DFT results

[r²SCAN] interstitially C-doped (011) twin boundary in MnP-type NiSi, boundary loaded with 1.51 solute atoms per nm² (remark: not checked against measurements): segregation energy from the same sort of site in bulk NiSi (negative if bound) (most stable site) = -0.66 eV